CaO$_{4}$H$_{4}$(O$_{2}$) (C2/m) by r2SCAN => volume per atom 11.1 Å³/atom
Cr$_{2}$F$_{5}$ (chromium(II,III) fluoride) (C2/c) by r2SCAN => E$_{form}$ -2.89 eV per atom
Li2MgC (Fm-3m) by r2SCAN+rVV10 => E$_{form}$ 0.55 eV per atom
rock-salt YS (Fm-3m) by r2SCAN+D4 => E$_{form}$ -2.30 eV per atom
Rb2O9 (C2) by r2SCAN => density ρ 2.67 g cm⁻³, signed distance to the hull of all other phases (positive above) 185 meV/atom, cohesive energy E$_{c}$ 2.80 eV per atom
Zr2PbC (P63/mmc) by r2SCAN => E$_{form}$ -0.80 eV per atom
CaCO3 (P3221) by HSE06 => calculated E$_{g}$ (direct) 7.51 eV, density ρ 2.73 g cm⁻³; vs observed: CaCO3 (R-3c): density 2.7102 g/cm³ (293 K, given as specific gravity)
Heusler LiPd$_{2}$Ge by r2SCAN => bulk elastic modulus 135 GPa